Computed values

Within r2SCAN, Th3Ti2N6 (I4/mmm, #139) is found to have a volume per atom of 13.9 Å3/atom.
Within r²SCAN+rVV10, Sr2CaSi3P6 (I-42d, #122) is found to have a volume per atom of 22.3 Å3/atom.
Within r2SCAN, OsGe2 (osmium digermanide) (C2/m, #12) is found to have a volume per atom of 15.7 Å3/atom.
TaVN2 (P-6, #174) was studied in r2SCAN, where its volume per atom equals 10.4 Å3/atom.